## ZrTiGe2Si2 [C2], As substituting for Si (14-fold site), 1 in 12
DFT (PBE) results
remark: doubtful: it includes the strain energy of another functional's geometry
energy of substitution: -0.32 eV

## VCoSi [#216], iron at the cobalt position, 1 in 16
DFT (PBEsol) results
remark: doubtful: it includes the strain energy of another functional's geometry
energy of substitution: 0.80 eV

## cesium iodide [#225], chlorine at the iodine position, 1 in 16
DFT (PBEsol) results
energy of substitution: -0.47 eV

## ordered Sn1.5Ge1.5N4 [#44], bismuth at the germanium position (4-fold site), 1 in 6
r2SCAN meta-GGA results
remark: doubtful: it includes the strain energy of another functional's geometry
energy of substitution: 2.07 eV

## PbSnPCl [#160], selenium at the phosphorus position, 1 in 7
DFT (PBE) results
energy of substitution: -0.43 eV

## baddeleyite (zirconia), yttrium at the zirconium position, 1 in 8
MACE-MPA-0 (machine-learned potential) results
energy of substitution: 1.28 eV

## α-CaAlF5 [C2/c], In substituting for Al, 1 in 4
DFT (PBEsol) results
remark: doubtful: it includes the strain energy of another functional's geometry
energy of substitution: 4.66 eV

## tantalum carbide [#186], boron at the carbon position (site 1 of 2), 1 in 16
r2SCAN meta-GGA results
remark: doubtful
energy of substitution: 1.11 eV

## silver thioarsenate [#215], bismuth at the arsenic position, 1 in 4
r2SCAN meta-GGA results
energy of substitution: 0.35 eV

## Co2HfSi2 [#139], nickel at the cobalt position, 1 in 10
DFT-LDA results
remark: doubtful: it includes the strain energy of another functional's geometry
energy of substitution: 0.16 eV

## Fe5Co3 [#229], manganese at the cobalt position, 1 in 12
PET-OMat-S (machine-learned potential) results
energy of substitution: 0.59 eV

## Ti2Ni2AlSb [#160], yttrium at the titanium position (site 1 of 2), 1 in 8
PET-MAD-S 1.6 (machine-learned potential) results
energy of substitution: 0.25 eV

## SnGe2Se2Te [#156], indium at the tin position, 1 in 4
MACE-MPA-0 (machine-learned potential) results
energy of substitution: 0.02 eV

## SnGeSe4 [P-3m1], In substituting for Sn, 1 in 4
PBE+D3(BJ) results
energy of substitution: 0.34 eV

## 6R-tantalum disulfide, bromine at the sulfur position (site 4 of 4), 1 in 16
rVV10 results
energy of substitution: -0.12 eV

## ordered In0.5Al0.5Sb [#160], lead at the aluminum position, 1 in 7
DFT (PBEsol) results
remark: doubtful
energy of substitution: 0.81 eV

## Cu3SbSe4 [I-42m], Si substituting for Sb, 1 in 4
MACE-MPA-0 (machine-learned potential) results
energy of substitution: -0.80 eV

## TaMoN [#129], oxygen at the nitrogen position, 1 in 8
LAK results
remark: doubtful: it includes the strain energy of another functional's geometry
energy of substitution: -1.03 eV

## Nb2WCN2 [#156], phosphorus at the carbon position, 1 in 4
DFT (PBEsol) results
remark: doubtful: it includes the strain energy of another functional's geometry
energy of substitution: 0.95 eV

## ordered Sn0.4Ge0.6 [#8], arsenic at the germanium position (site 6 of 6), 1 in 18
DFT-LDA results
remark: doubtful: it includes the strain energy of another functional's geometry
energy of substitution: 0.35 eV

## CaMg3O8 [#148], strontium at the magnesium position, 1 in 12
r2SCAN meta-GGA results
remark: doubtful: it includes the strain energy of another functional's geometry
energy of substitution: 0.33 eV

## ordered Ta0.5Nb0.5N [#44], sulfur at the nitrogen position (next to 4 Nb and 2 Ta), 1 in 16
DFT (PBE) results
energy of substitution: 2.34 eV

## tetragonal tin monoxide, antimony at the tin position, 1 in 16
PBE+D3(BJ) results
energy of substitution: 1.05 eV

## Y2CO [#166], chlorine at the oxygen position, 1 in 7
DFT-LDA results
remark: doubtful: it includes the strain energy of another functional's geometry
energy of substitution: 3.28 eV

## HfZrSe2Te2 [#156], iodine at the selenium position (next to 3 Hf), 1 in 8
r2SCAN meta-GGA results
remark: doubtful: it includes the strain energy of another functional's geometry
energy of substitution: 0.78 eV

## copper(II) sulfide [#131], aluminum at the copper position, 1 in 16
SevenNet-0 (machine-learned potential) results
energy of substitution: -1.26 eV

## VW2NbS8 [Pmm2], P substituting for S (site 3 of 4), 1 in 16
PBE+D3(BJ) results
energy of substitution: 1.84 eV

## beta-Si3N4 [P63/m], O substituting for N (site 2 of 2), 1 in 16
DFT (PBE) results
energy of substitution: 1.03 eV

## TiIrO4 [#65], indium at the iridium position, 1 in 4
r2SCAN meta-GGA results
energy of substitution: -1.91 eV

## In3Te4 [#166], selenium at the tellurium position (3-fold site), 1 in 16
optB88-vdW results
remark: doubtful: it includes the strain energy of another functional's geometry
energy of substitution: -0.35 eV

## Sb4S3Te3 [P1], Hf substituting for Sb (site 2 of 4), 1 in 12
PET-OMAD-S (machine-learned potential) results
energy of substitution: -2.89 eV

## titanium monosilicide [#65], antimony at the silicon position, 1 in 16
DFT (PBEsol) results
energy of substitution: 1.14 eV